Task: estimate the r2SCAN+rVV10 result for Mo<sub>5</sub>Ge<sub>3</sub> in P6<sub>3</sub>/mcm.
Answer: volume 15.1 Å³/atom